Simulation summary

crystal	case	theory	remark	shortest As-Cu distance from the solute [Å]	shortest As-Ta distance from the solute [Å]	Bader charge of the As solute [e]	Voronoi volume of the As solute [Å³]
As at the coincidence interface of Cu(111) with bcc Ta(110)	most stable site, one solute atom per 0.78 nm², matched at 14:10 surface cells, rotated by 10.2°, Ta strained by 3.1% and -2.7%	r2SCAN	an idealized interface, with no sites tried inside the Ta	2.44	2.63	-0.70	13.6